Si(100)-2×1 surface saturated with H–Si–Si–OH dimers, all oriented the same way within a row, C atom (in C12H31MoN4; bonded to N and 3 C; one of 2 alike) of reacted Mo(NtBu)2(NMe2)2 (turned into C12H31MoN4 (with H from the slab, on O)), coverage 0.42 per nm²
functional: r²SCAN ΔSCF on r²SCAN+rVV10 geometries
remark: not checked against measurements; the surface is metastable, as it has a lower form; other products may be lower
core-level C 1s binding-energy shift (relative to C bonded to N and 3 C in gaseous Mo(NtBu)2(NMe2)2): -0.24 eV
initial-state part of the C 1s shift (relative to C bonded to N and 3 C in gaseous Mo(NtBu)2(NMe2)2): 0.57 eV
final-state (screening) part of the C 1s shift (relative to C bonded to N and 3 C in gaseous Mo(NtBu)2(NMe2)2): -0.81 eV

cubic In2O3, Mg at the In position complexed with a vacant In site, in its lowest form at each charge
functional: HSE06
remark: the supercell may bias an open shell's anisotropy; not checked against measurements
min eig(P_ij), elastic dipole tensor, q = -1, E_F − E_VBM = 0 (positive for expansion): -7.3 eV
median eigenvalue of P_ij for q = -1 and E_F = E_v (positive = lattice expansion): 0.6 eV
highest principal component of the elastic dipole tensor, P_max (charge state -1, Fermi level at the valence band maximum, positive for expansion of the host): 2.2 eV

the reaction Ti(CH3CH(CH3)O)(CH3C(CH3)O)* → Ti(CH3CH(CH3)O)* + CH3C(CH3)O* on Si/Ti-terminated Ti5Si3(0001)
functional: rev-vdW-DF2
remark: this method missed its lab check; the program warned about an electronic state; the saddle has no imaginary mode on a rigid slab
reaction barrier measured from the adsorbed reactant: 0.50 eV

amorphous SiO2 surface bearing 1.4 free OH groups per square nanometer, etch step (*O)Si(OH)3 + H2O(g) + H2O(g) → *OH + H2O(g) + Si(OH)4(g) (H2O breaking the last Si-O back bond, with a second H2O as the proton's relay; once the site has reacted with 2 H2O), at the Si that starts bonded to O at 1.62, O at 1.63, O at 1.63 and O at 1.64 Å, whose 1.64 Å bond breaks, 1.45 nm² cell
functional: r²SCAN+rVV10
remark: this method missed its lab check on barriers; a higher saddle may lie on the way; one patch of a glass that a learned potential made; one site of one small amorphous model; the barrier may be largely the molecule's release from another site; the surface is metastable, as it has a lower form
E_act (adsorbed reactants → TS): 2.29 eV
transition-state energy relative to the separated reactants: -0.14 eV
E_a,rev (from adsorbed products): 0.72 eV
max(E_later − E_earlier) over all pairs of states on the reaction pathway, desorption included: 3.30 eV

a-HfO2 with each replaced O exchanged for 2 Cl, 7.5 per nm², starting from the bare surface, recoil ejection of HfCl4 from the surface, kick along the outward normal to the group HfCl4 as a whole with ligands that it shared with its neighbours, which has 2 Hf-Cl and 1 Cl-Hf bonds to the surface and whose Hf lies 1.39 Å below the highest atom, 1.19 nm² cell at 0 K
functional: r2SCAN
remark: a learned potential made the glass
mean Bader charge on the bonded Hf neighbors before the kick: 2.38 e

splitting of Ir(CH2CHCH2)* into Ir* and CH2CHCH2* on Si-terminated IrSi(011), indexed with b < a < c, precovered by 15.3 Si per square nanometre, 1.57 nm² cell
functional: rev-vdW-DF2
remark: this method puts whole depositions too far uphill; the surface itself rearranges; an adsorbed state may be short-lived; the layer is metastable
reaction energy with each species adsorbed separately: 0.37 eV

vacuum-separated Hf0.5Zr0.5O2 (110) slab containing 12 cation planes and constructed from the tetragonal structure (space group P42/nmc), indexed on a 3.6 × 3.6 × 5.2 Å cell, Hf and Zr in alternate planes, bare
functional: r²SCAN+rVV10
remark: not checked against measurements; it may have no barrier to the lower form; only metastable
average cation Bader charge in cation layer 1 from the surface (averaged over both surfaces): 2.60 e
average cation Bader charge in cation layer 2 from the surface (averaged over both surfaces): 2.66 e
average cation Bader charge in cation layer 3 from the surface (averaged over both surfaces): 2.67 e
average cation Bader charge in cation layer 4 from the surface (averaged over both surfaces): 2.67 e
average cation Bader charge in cation layer 5 from the surface (averaged over both surfaces): 2.68 e
average cation Bader charge in cation layer 6 from the surface (averaged over both surfaces): 2.67 e

aqueous conversion of [AsO(C2O4)(OH)]²⁻ (distorted seesaw, singlet, ligand bound by 2 carboxyl O) to [AsO(C2O4)(OH)]²⁻ (trigonal pyramidal, singlet, ligand bound by 1 carboxyl O), ligand, in any protonation state: oxalate
functional: r²SCAN-D4/SMD//B3LYP-D4 with no outer waters
remark: not checked against measurements
ΔG°(25 °C): 2.8 kJ mol⁻¹

bare CoSi2(111), ending in a Si-Co-Si trilayer, surface Si atom (bonded to 3 Co and 2 Si, and to Cl of the adsorbate; level with the adsorbate-free surface's top heavy atom) beside intact adsorbed MoOCl4, coverage 0.91 per nm²
functional: RPBE ΔSCF on r²SCAN+rVV10 geometries
remark: its lab check passed, but had no case like this; partly dissociated, with a bond stretched by over 18%; at best metastable, as a reacted form is lower
Si 2p3/2 BE (vs. E_F, one-point calibration to experiment): 99.59 eV
Si 2p3/2 relative binding energy (substrate line set to zero): 0.10 eV

the reaction MoO2I2* → MoO2I* + I* on Mo(110) precovered with 14.3 Al per nm², 1.12 nm² cell
functional: RPBE//rev-vdW-DF2
remark: it may split as it lands
reaction barrier measured from the adsorbed reactant: 0.25 eV

monoclinic ZrO2, Ge at the Zr position complexed with Ge at the Zr position, charge +1, spin 1/2, about Ci symmetry, nucleus: O with 1 Ge at 1.85 Å and 2 Zr at 2.26 to 2.73 Å, with the most spin, mean of 2 alike
functional: PBEsol on HSE06 geometries
¹⁷O hyperfine coupling (A_xx + A_yy + A_zz)/3: -67.2 MHz
¹⁷O dipolar hyperfine coupling T (A∥ = a_iso + 2T): -70.0 MHz
oxygen-17 quadrupole coupling constant (QCC): 6.69 MHz
∫(ρ↑ − ρ↓) dV over the atom's Voronoi cell: 0.451 electrons

the reaction CH3CH2CH2* → CH3CH2CH* + H* on Al/Cu-terminated η2-CuAl(001) (axes b < c < a)
functional: harmonic transition-state theory on rev-vdW-DF2
remark: this method missed its lab check on barriers; the barrier may be too low, as DFT didn't follow the whole path
base-10 logarithm of the forward reaction rate constant in s⁻¹ at 200 °C: -5.2
base-10 logarithm of the forward reaction rate constant in s⁻¹ at 300 °C: -2.0
base-10 logarithm of the forward reaction rate constant in s⁻¹ at 400 °C: 0.2
log10 of the reverse reaction rate per site in s⁻¹ at unit coverages and 300 °C: 1.8